Calculated properties

α-quartz SiO2(10-10) (7.6 vicinal silanols nm⁻²), band of the O-H stretch of weakly hydrogen-bonded OH bonded to Si (3 modes per cell) at the reacting site before the step O-H* + HfCl4 → O-HfCl3* + HCl, 1.3 nm² cell by rev-vdW-DF2 (remark: not checked against measurements) -> out-of-plane IR intensity per cell 24 km/mol